* dried amorphous SiO2 surface with strained, exposed Si and a free OH density of 1.4 nm⁻², O atom (bonded to C, and to Si of the surface) of intact adsorbed acetic acid, coverage 0.69 per nm²: PBEsol ΔSCF on r²SCAN+rVV10 geometries (remark: its lab check passed, but had no case like this; one small patch, and a learned potential made the glass; the surface is metastable, as it has a lower form; at best metastable, as a reacted form is lower) O 1s core-electron binding energy (CEBE) from the adsorbate-free substrate's vacuum level on a scale anchored to one measured line 540.05 eV, O 1s BE shift from the substrate signal 1.88 eV
* O-precovered Ru(0001) (0.25 ML, hcp sites, 2×2), surface O atom (bonded to 3 Ru, and to Al of the adsorbate; 0.1 Å above the adsorbate-free surface's top heavy atom) beside intact adsorbed AlCl3, coverage 0.99 per nm²: PBEsol ΔSCF on r²SCAN+rVV10 geometries (remark: its lab check passed, but had no case like this) binding energy of the O 1s photoemission line (zero at the Fermi level, calibrated using one measured line) 531.04 eV
* hydroxylated m-HfO2(-111) with terminal and bridging OH coverages of 2.3 and 2.3 nm⁻², surface O atom (bonded to H and Hf, and to Al of the adsorbate; 0.1 Å above the adsorbate-free surface's top heavy atom) beside the adsorbed product of the step O-H* + AlEt3 → O-AlEt2* + C2H6, coverage 0.76 per nm²: r²SCAN ΔSCF on r²SCAN+rVV10 geometries (remark: its lab check passed, but had no case like this; the product may have lower forms) O 1s core-electron binding energy (CEBE) from the adsorbate-free substrate's vacuum level on a scale anchored to one measured line 537.10 eV, O 1s BE shift from the substrate signal 1.90 eV, O 1s BE shift from the substrate line (initial-state part only) 0.63 eV, screening component of the substrate-referenced oxygen 1s binding-energy shift 1.27 eV
* amorphous InGaZnO4 surface with OH at an areal density of 6.9 nm⁻², surface O atom (bonded to H, and to Zr of the adsorbate; accepting an H bond from O, donating an H bond to O; 1.5 Å below the adsorbate-free surface's top heavy atom) beside the adsorbed product of the step O-Zr(NEtMe)3* + H2O → O-Zr(NEtMe)2(OH)* + HNEtMe (earlier: Zr(NEtMe)4 binds at O-H and loses NEtMe as HNEtMe), coverage 0.86 per nm²: HSE06 ΔSCF on r²SCAN+rVV10 geometries (remark: its lab check passed, but had no case like this; one small patch, and a learned potential made the glass; the surface is metastable, as it has a lower form; the product may have lower forms) O 1s core-electron binding energy (CEBE) from the adsorbate-free substrate's vacuum level on a scale anchored to one measured line 535.55 eV, O 1s BE shift from the substrate signal 1.01 eV
* clean α-Al2O3(0001) surface, surface O atom (bonded to Al, and to Si of the adsorbate; 1.0 Å above the adsorbate-free surface's top heavy atom) beside reacted SiHCl3 (split into Cl2HSi (on Al and O) and Cl (on Al)), coverage 0.73 per nm²: r²SCAN ΔSCF on r²SCAN+rVV10 geometries (remark: its lab check passed, but had no case like this; other products may be lower) O 1s core-electron binding energy (CEBE) from the adsorbate-free substrate's vacuum level on a scale anchored to one measured line 536.82 eV, O 1s BE shift from the substrate signal 1.48 eV, O 1s BE shift from the substrate line (initial-state part only) 1.35 eV, screening component of the substrate-referenced oxygen 1s binding-energy shift 0.13 eV